Calculated properties

compound, space group, system, functional, remark, result, experiment
Lu3Co2Zn, P4/mmm, -, BEEF-vdW, -, net magnetic moment μ 0.11 Bohr magnetons per atom, -
Lu2Ba3S6, I4/mmm, -, LAK, -, cell volume per atom 30.1 Å³/atom, -
ReLi2I6, P-31m, -, rVV10, not the ground state; doubtful, effective mass of electrons 0.87 m₀, -
ZnHgMg2S4, R3m, on the lattice of Cd2HgZnS4, EV93, -, calculated bandgap 1.50 eV, -
Mn6O, P-31m, -, PBEsol, -, cell volume per atom 9.8 Å³/atom, -
AlZnV4C2, P-6m2, +2% uniaxial strain along [1-100], r2SCAN+D3(BJ), -, "DOS within ~0.2 eV of EF 0.586 states/eV per atom; E_strained − E_unstrained 4.320 meV atom⁻¹; uniaxial stress (+ tensile, − compressive) 6.046 GPa", -
Ni9Ca2Sr, R-3m, -, PBEsol+DMFT, -, highest long-lived on-site d-electron moment in the paramagnetic (PM) phase 0.242 μB; largest instantaneous d-electron local moment 0.977 μB; quasiparticle mass renormalization 1.898, -
CdMgTe2, Cm, Cm order with 54% unlike pairs, BEEF-vdW, doubtful: it includes the strain energy of another functional's geometry, ΔE relative to the Pmc21 configuration 0.163 meV atom⁻¹, -
Ta5VIrSb, Pmm2, -, HSE06, -, calculated bandgap 0.00 eV, -
ReO3-type tungstia, -, at 5 GPa, PBEsol, doubtful, effective mass of electrons 0.23 m₀, "WO3 (P21/c) at ambient pressure: electron mass = 0.9 m_e (298 K, approximate value)"
Ag2USi2, I4/mmm, -, MACE-MPA-0 (machine-learned potential), -, bulk modulus B0 109 GPa, -
CrCs2Br6, Fm-3m, +3% uniaxial strain along [110], PBEsol, -, cell volume per atom 32.4 Å³/atom, -
Pt2VTaSe8, P-1, -, optB86b-vdW, -, DOS within ~0.4 eV of EF 0.480 states/eV per atom; spin polarization near the Fermi level 39.74 %; maximum site-projected spin moment 1.523 μB, -
PdCo2SiO4, Fmm2, -, PBEsol, -, net magnetic moment μ 0.74 Bohr magnetons per atom, -
hexagonal strontium nickelate, P6_3/mmc, at 3 GPa, rev-vdW-DF2, -, cell volume per atom 11.6 Å³/atom, -
CrV2B6, P6/mmm, -, PBEsol, -, net magnetic moment μ 0.09 Bohr magnetons per atom, -